DFT results

Ca₂Au₃Ga [#8] was studied in PBEsol, where its atomic volume equals 21.2 Å³ per atom.